r2SCAN shifted to the HSE06 gap + SOC gives InPbBr2Cl (Cmcm) a computed onset above band gap of 0.11 eV, an onset of direct absorption at 10 per μm of 3.00 eV, a direct absorption at 589 nm of 0.00 per μm and an efficiency of an ideal solar cell 0.5 μm thick by direct absorption of 13.4 %. r2SCAN shifted to the HSE06 gap gives Y3LaS6 (P21/m) a computed onset above band gap of 0.74 eV, an onset of direct absorption at 10 per μm of 3.70 eV, a direct absorption at 589 nm of 0.017 per μm and an efficiency of an ideal solar cell 0.5 μm thick by direct absorption of 7.8 %. r2SCAN shifted to the HSE06 gap gives Mn2CaAs2 (P-3m1) a computed onset above band gap of 1.15 eV, an onset of direct absorption at 10 per μm of 2.45 eV, a direct absorption at 589 nm of 0.00 per μm and an efficiency of an ideal solar cell 0.5 μm thick by direct absorption of 7.1 %. r2SCAN+U shifted to the HSE06 gap gives Mn3Cr2NbP6O24 (P1) a computed onset above band gap of 0.01 eV, an onset of direct absorption at 10 per μm of 1.55 eV, a direct absorption at 589 nm of 2.3 per μm and an efficiency of an ideal solar cell 0.5 μm thick by direct absorption of 27.6 %.